DFT results

3C-SiC, H-for-C substitution (HC), in the growth that favours it most, with chemical potentials relative to the elements of -0.71 eV for H and -0.59 eV for C by r²SCAN with HSE06 band edges (remark: an unsure finite-size correction; not checked against measurements) → energy of formation for net charge +3 with the electron chemical potential at the VBM 1.05 eV